- ScHfZn<sub>2</sub>, thin (110)-oriented layer, about 9 Å thick: DFT-PBEsol work function 4.07 eV
- SrPd2Al (space group Pmmn), (010) surface, 13.8 Å film: DFT (LDA) work function 3.95 eV
- Rh2Co4Pt (space group R3m), (11-20) surface, 5.2 Å film: DFT (r2SCAN) work function 4.51 eV
- rutile chromium dioxide (space group P4<sub>2</sub>/mnm, #136), (100) surface, 6.6 Å film: DFT-PBEsol work function 6.02 eV
- IrPt<sub>4</sub>Pd<sub>3</sub> (space group I4/mmm, #139), (100) surface, 3.9 Å film: DFT (LDA) work function 5.72 eV
- Au<sub>3</sub>Ag<sub>2</sub>Zn<sub>2</sub> (space group C2/m, #12), (001) surface, 18.9 Å film: DFT-PBEsol work function 4.72 eV
- YCo<sub>2</sub>BGe (space group I4mm, #107), (100) surface, 5.6 Å film: hybrid DFT (HSE06) work function 4.15 eV
- Sr<sub>2</sub>Ca<sub>2</sub>Mg (space group I4/mmm, #139), (100) surface, 8.3 Å film: mBEEF work function 2.72 eV